the gas-phase insertion pathway from CuI + SiCl₂ to Cu(SiCl₂I) was studied in ωB97X-D3(BJ), where its separation in the product of the copper and iodine atoms whose bond was cleaved equals 3.85 Å, its Mayer bond order between the formerly bonded Cu and I atoms in the product equals 0.05, its new Cu–Si bond length in the product equals 2.23 Å, its MBO(Cu–Si) for the new bond in the product equals 1.04, its new Si–I bond length in the product equals 2.43 Å and its MBO(Si–I) for the new bond in the product equals 1.14.
Th substituting for Ir at the Σ9 (221)[1-10] symmetric tilt grain boundary in fcc Ir (one Th atom per 0.45 nm² of boundary, pulled along its normal at 0 K with the lateral lattice held, 76-site bicrystal 5.4 Å across at its narrowest with boundaries 13 Å apart, strain counted from the clean bicrystal's length, tension positive) was studied in RPBE (remark: a rearranged structure's, as it has already given way in part), where its normal traction at 9% strain equals 14.4 GPa, its normal traction at 12% strain equals 15.3 GPa, its normal traction at 15% strain equals 18.5 GPa, its normal traction at 15.75% strain equals 18.0 GPa and its normal traction at 16.5% strain equals 16.4 GPa.
MoCl₅* + Al* → MoCl₄* + AlCl* on Mo(321) predosed to 5.4 Al per nm² (1.11 nm² of surface per periodic cell) was studied in optB88-vdW//rev-vdW-DF2 (remark: the same calculation in rev-vdW-DF2 missed its lab check on clean surfaces' barriers; the clean surface was searched harder than the layer), where its ΔEa,app (covered − clean), with gas-phase reference states equals 2.04 eV.
Within DFT-PBEsol, the band of the Si-O stretch of OH bonded to Si (the lower in wavenumber of 2 such; one mode per cell) at the reacting site before the step O-H* + O-SiCl3* → (O)2SiCl2* + HCl (earlier: SiCl4 binds at O-H and loses Cl as HCl) on SiO₂ (amorphous, surface OH: 4.1 nm⁻²) (cell covering 1.5 square nanometres) (remark: one small patch, and a learned potential made the glass) is found to have an average length of the stretching bonds of 1.642 Å.